DFT results

Compound & Symmetry & System & Functional & Remark & Result \\
\hline
HfZrO4 & P-1 & interstitial Mn, an ordered alloy, in the growth that favours it most, with chemical potentials relative to the elements of 0 eV for Mn & r2SCAN with HSE06 band edges & a lower state may be missing; the defect may not keep this charge in a larger cell; not checked against measurements & E$_{f}$(q = -3, E$_{F}$ = E$_{VBM}$) 18.90 eV \\
bromellite (BeO) & - & Fe$_{\mathrm{i}}$ defect, under the most favourable growth conditions for the dopant, Δμ_Fe = 0 eV relative to the elemental phase & r2SCAN with HSE06 band edges & a lower state may be missing; not checked against measurements & E$_{f}$(q = +1, E$_{F}$ = E$_{VBM}$) 4.31 eV; E$_{f}$(q = 0, E$_{F}$ = E$_{VBM}$) 10.58 eV; E$_{f}$(q = -1, E$_{F}$ = E$_{VBM}$) 18.58 eV; ΔH$_{f}$ (E$_{F}$ = E$_{VBM}$ + E$_{g}$/2) 9.10 eV \\
tetragonal BaTiO3 & P4mm & interstitial Pt, in the growth that favours it most, with chemical potentials relative to the elements of 0 eV for Pt & r2SCAN with HSE06 band edges + a hydrogenic model with r2SCAN's band mass & the perfect host is probably unstable at 0 K; a lower state may be missing; not checked against measurements & E$_{f}$(q = +1, E$_{F}$ = E$_{VBM}$) 3.43 eV; E$_{f}$(q = 0, E$_{F}$ = E$_{VBM}$) 6.74 eV \\
ZrSiO4 & I41/amd & Pb on Zr's site, in the growth that favours it most, with chemical potentials relative to the elements of -1.69 eV for Pb and -9.29 eV for Zr & r2SCAN with HSE06 band edges & not checked against measurements & E$_{f}$(q = 0, E$_{F}$ = E$_{VBM}$) 1.67 eV; E$_{f}$(q = -1, E$_{F}$ = E$_{VBM}$) 5.19 eV; E$_{f}$(q = -2, E$_{F}$ = E$_{VBM}$) 8.82 eV; ΔH$_{f}$ (E$_{F}$ = E$_{VBM}$ + E$_{g}$/2) 1.67 eV \\
Y$_{3}$Al$_{5}$O$_{12}$ garnet & - & Ag$_{\mathrm{i}}$ defect, under the most favourable growth conditions for the dopant, Δμ_Ag = 0 eV relative to the elemental phase & r2SCAN with HSE06 band edges & a lower state may be missing; not checked against measurements & E$_{f}$(q = +2, E$_{F}$ = E$_{VBM}$) 1.03 eV; E$_{f}$(q = +1, E$_{F}$ = E$_{VBM}$) 2.61 eV; E$_{f}$(q = 0, E$_{F}$ = E$_{VBM}$) 8.63 eV; ΔH$_{f}$ (E$_{F}$ = E$_{VBM}$ + E$_{g}$/2) 5.73 eV \\
Pb2ZrTiO6 & R3m & interstitial Co, in the growth that favours it most, with chemical potentials relative to the elements of 0 eV for Co & r2SCAN with HSE06 band edges & a lower state may be missing; not converged with the cell's size; not checked against measurements & E$_{f}$(q = +6, E$_{F}$ = E$_{VBM}$) -5.30 eV \\
wurtzite CdSe & P63mc & interstitial Pt, in the growth that favours it most, with chemical potentials relative to the elements of -0.08 eV for Pt & r2SCAN+rVV10 with HSE06 band edges & a lower state may be missing; the defect may not keep this charge in a larger cell; an unsure finite-size correction; not checked against measurements & E$_{f}$(q = +3, E$_{F}$ = E$_{VBM}$) 1.35 eV \\
fluorite CaF$_{2}$ & - & Be$_{\mathrm{Ca}}$ defect, growth conditions chosen to minimise the dopant's formation energy, chemical potentials of -8.53 eV (Be) and -10.54 eV (Ca) referenced to the elements & r2SCAN with HSE06 band edges & an unsure finite-size correction; not checked against measurements & E$_{f}$(q = -3, E$_{F}$ = E$_{VBM}$) 29.70 eV \\